Q: What does LDA give for Co3Ni2Si10 (C2/m)?
A: The density of states N(E) averaged over approximately E_F ± 0.4 eV is 0.214 states/eV per atom.

Q: What does LDA (VWN) give for NbWSe2Te2 (P3m1) (remark: doubtful)?
A: The density of states N(E) averaged over approximately E_F ± 0.4 eV is 0.479 states/eV per atom.

Task: estimate the revPBE result for Sr3NbRu2O9 (Cmmm) ((001) in-plane biaxial strain of -1%).
Answer: density of states N(E) averaged over approximately E_F ± 0.4 eV 0.349 states/eV per atom, spin polarisation near the Fermi level -43.67 % and largest local magnetic moment (spin contribution) 1.050 μ_B

Task: estimate the PBE result for RuCoPtSi6 (Cmmm).
Answer: density of states N(E) averaged over approximately E_F ± 0.4 eV 0.373 states/eV per atom and relative energy E_rel (reference: I4mm ordering) -1.931 meV per atom